According to RPBE, interstitial B at the (110) twin boundary in MnP-type NiSi (1.47 solute atoms per nm²) (remark: not checked against measurements) has a ΔE$_{seg}$, most stable site, referenced to the like site in bulk NiSi (negative for binding) of -0.42 eV.

At the TASK level, near-interfacial interstitial C in a stack of nitrided SiO$_{2}$ on the polar faces of 4H-SiC (0.6 Å into the amorphous SiO2 from interface 2, the C face, (000-1), of 4H-SiC against nitrided SiO2, bonded to 2 C at charge +2, bonded to 1 C + 3 Si at charge -2) (remark: one site in one model; one charge is only metastable; includes a wider rearrangement of the stack; the defect moves or rebonds away from this site; not converged with the cell's size; its depth differs with its charge; the same calculation in HSE06 missed its lab check) shows a (+2/+1) charge transition level above the VBM of 4H-SiC of -1.84 eV.

According to r2SCAN+rVV10, the reaction Al-N + NH3 → Al-NH2 + H-N of one molecule with one Al-N bond in a-Al$_{3}$O$_{3}$N (avg. over 2 typical bond sites) (remark: barely checked against measurements; a learned potential made the glass; probably about 0.2 eV too low, to judge by coupled cluster on molecules; the search is unsure in glasses with a metal; the molecule may have easier ways to react; at some sites the attacked bond doesn't fully break; at some sites it includes a lasting rearrangement of the glass) has a transition-state energy relative to the gas-phase molecule and pristine glass of 3.39 eV.

According to HSE06, an interstitial Ar atom (Ar$_\text{i}$) in cubic BAs (remark: the carriers may be the host's own; a lower state may be missing; not converged with the cell's size; this method missed its lab check) has a (+1/0) level relative to the valence band maximum of 0.68 eV and a (+1/0) level's depth below the conduction band minimum of 1.15 eV.

At the HSE06 on r2SCAN geometries level, interstitial Cu at the Zn core of the 30° Shockley partial in ZnSe (No. 216) (Burgers vector 1/6⟨112⟩, line along ⟨110⟩, glide plane (111), core structure: glide set, unreconstructed, one defect per 16.0 Å of line) (remark: the same calculation in r2SCAN missed its lab check in Si; includes the potential of a charged line, which depends on the cell) shows an E$_{b}$ to the dislocation (E$_{b}$ > 0 attractive), E$_{F}$ − E$_{VBM}$ = 0.62 eV of -0.06 eV and an E$_{b}$ to the dislocation (E$_{b}$ > 0 attractive), E$_{F}$ − E$_{VBM}$ = 2 eV of 0.81 eV.

At the level of a mean-field microkinetic model on optB88-vdW//rev-vdW-DF2 (worse than guessing on published processes), the thermal ALD process for Mo$_{5}$Si$_{3}$ with MoF$_{5}$ as the first precursor and SiH$_{4}$ as the second reactant on Si-terminated Mo$_{5}$Si$_{3}$(110) (doses: 10 Pa for 2 s then 100 Pa for 10 s, with 5 s purges) (remark: this model missed its lab check; growth from the precursor alone may be false; some by-products' volatility is assumed; saturation is unsure, as dense layers rebuild the surface; self-limited growth, off the film's composition; the amount may depend on the film's assumed reach) shows a net Mo GPC at 300 °C of 0.42 atoms/nm², a net Si GPC at 300 °C of 0.85 atoms/nm², a net Mo GPC at 400 °C of 2.7 atoms/nm² and a net Si GPC at 400 °C of 5.3 atoms/nm².

According to r2SCAN+rVV10, a C atom (in C2H5S; bonded to 2 H, C and S) of reacted EtSH (split into C2H5S (on Zr) and H (on O)) on bare monoclinic ZrO2(001) (coverage 0.93 per nm²) (remark: the surface is metastable, as it has a lower form; other products may be lower) has a C–H bond length of 1.09 Å, a bonded C–C distance of 1.52 Å, a C–S bond length of 1.83 Å and a height h above the top non-H atom of the adsorbate-free slab of 1.9 Å.

At the RPBE level, the Σ9 (221)[1-10] symmetric tilt grain boundary in fcc Al (pulled along its normal at 0 K with the lateral lattice held, 80-site bicrystal 5.6 Å across at its narrowest with boundaries 14 Å apart, 450 eV cutoff, strain counted from the clean bicrystal's length, tension positive) shows a normal component of stress at 18% extension of 7.7 GPa, a normal component of stress at 18.75% extension of 7.9 GPa and a normal component of stress at 19.5% extension of 6.6 GPa.

At the HISS level, a H–Cl defect pair (H$_\text{i}$–Cl$_\text{C}$) in 4H-SiC (quasi-cubic (k) C site, total magnetic moment 1 μB for q = +1 and 0 μB for q = 0, metastable configuration for q = 0) (remark: depends on the cell's size; such values missed their lab check) shows a vertical optical emission energy, conduction band to defect, charge +1 before capture of 0.15 eV, a Franck-Condon photoionization energy for electron release from charge 0 of 1.16 eV, an E$_{em}$ for hole capture at q = 0 (vertical, if radiative) of 2.52 eV and a vertical optical ionization energy, hole to the valence band, initial charge state +1 of 3.53 eV.

At the HSE06 level, a vacancy–B defect pair (VMg–BMg) in MgO (No. 225) (charge 0, spin 1/2, about Cs symmetry, nucleus: Mg with 6 O at 2.03 to 2.14 Å, 2.14 Å from the atom with the most spin, mean of 2 alike, the lower in isotropic coupling's size of 2 such) (remark: HSE06, which gave the structure, may spread the hole too far; the isotropic part lacks core polarization) shows a ²⁵Mg isotropic hyperfine coupling constant of 1.86 MHz and an axial component b of the ²⁵Mg hyperfine tensor (A$_{∥}$ = A$_{iso}$ + 2b) of -0.23 MHz.

According to HSE06, carbon on the nitrogen site near the Al$_{2}$O$_{3}$/GaN(0001) interface (4.1 Å deep in GaN, interface 1, Ga-face (0001) GaN/Al$_{2}$O$_{3}$) (remark: one site in one model; this method missed its lab check) has a Fermi level position above the GaN VBM where the stable charge state changes between +1 and 0 of 0.07 eV and a Fermi level position above the GaN VBM where the stable charge state changes between 0 and -1 of 0.74 eV.

At the rev-vdW-DF2 level, AlH(CH$_{3}$)$_{2}$ on RuAl(100) with Al termination and an F precoverage of 13.0 per nm² (cell cross-section 1.07 nm^2) (remark: this method missed its lab check on clean surfaces; the surface itself rearranges; it binds differently on the clean surface) shows an adsorption energy difference from the bare surface (positive if weaker) of 0.32 eV.

According to harmonic transition-state theory on optB88-vdW//rev-vdW-DF2, CH$_{3}$CH$_{2}$I* → CH$_{3}$CHI* + H* on Ru(0001) at a precoverage of 1.3 COD per nm² (1.59 nm² cell, cod: 1,5-cyclooctadiene) (remark: the same calculation in rev-vdW-DF2 missed its lab check on clean surfaces' barriers; a lower path, on which other bonds change too, may exist; any barrier to entering the layer is left out; may be too fast, as any rise to the separated fragments isn't counted; a reactant or product has no intact minimum; further bonds break past the saddle) has a log10 of the reactive sticking probability at 300 °C, assuming no blocking by the layer of -0.5.

According to RPBE on rescaled r2SCAN geometries, a free-standing 0.62 nm diameter [10-10] nanowire of Ta$_{2}$N (No. 164) (12 atoms per unit cell, composition Ta$_{8}$N$_{4}$) (remark: this method missed its lab check on elements' work functions) has a WF of 3.63 eV.

At the r2SCAN+rVV10 level, O3 adsorbed on Ge(110), with one H on each top Ge atom (coverage 0.74 per nm², intact) (remark: the gap nearly closes, so it's sensitive to the cell and method; at best metastable, as a reacted form is lower in r2SCAN+rVV10) shows an E$_{def}$(surface) of 0.03 eV, a molecular deformation energy on adsorption of 0.04 eV, an E$_{int}$ between the deformed adsorbate and surface of -0.46 eV, a nonlocal correlation contribution to the adsorption energy (dispersion) of -0.12 eV, an adsorption-induced change in zero-point energy of 0.02 eV and a highest normal-mode wavenumber of the adsorbate in the harmonic approximation of 1112 cm-1.

According to ωB97X-D3(BJ), the exchange reaction TiHBr$_{3}$(g) + BH$_{3}$(g) → TiH$_{2}$Br$_{2}$(g) + BH$_{2}$Br(g) has a bond length r(Ti–Br) (reactant 1, reacting bond) of 2.30 Å, a Mayer bond order in reactant 1 of the Ti–Br bond involved in the reaction of 1.20, a Hirshfeld atomic charge on titanium in reactant 1 of 0.34 e, a bond distance d(B–H) (reactant 2, reacting bond) of 1.20 Å, a B-H Mayer BO (reacting bond, reactant 2) of 0.98 and a Hirshfeld charge on B in the second reactant of 0.18 e.